Simulation summary

* SnPt11Al4 intermetallic (No. 6), two dopants in close proximity: r2SCAN meta-GGA (remark: doubtful) binding energy Eb of the defect pair (negative for attraction) 0.779 eV
* Ga8RhSe7 (Pm), middle pair: PET-OMat-S (machine-learned potential) (remark: doubtful: it includes the strain energy of another functional's geometry) binding energy Eb of the defect pair (negative for attraction) -0.169 eV